Computed values

According to r²SCAN, a F substitutional on O paired with an O vacancy defect in hafnia (HfO2) [Pca2_1] (lowest-energy structure taken separately for each charge) (remark: the supercell may bias an open shell's anisotropy; not checked against measurements) has a rate of change of formation energy with (001) in-plane biaxial tensile strain at charge 0 of 11 meV/% and a slope of defect formation energy vs. axial tensile strain, uniaxial stress in the [100] direction, q = 0 of 12 meV/%. At the DD-r2SCAN level, an interstitial N atom in HZO (HfZrO4) [Pc] (ordered alloy, lowest-energy configuration for each charge state) (remark: the supercell may bias an open shell's anisotropy; not checked against measurements) shows a rate of change of formation energy with (001) in-plane biaxial tensile strain at charge 0 of -64 meV/% and a slope of defect formation energy vs. axial tensile strain, uniaxial stress in the [100] direction, q = 0 of -31 meV/%.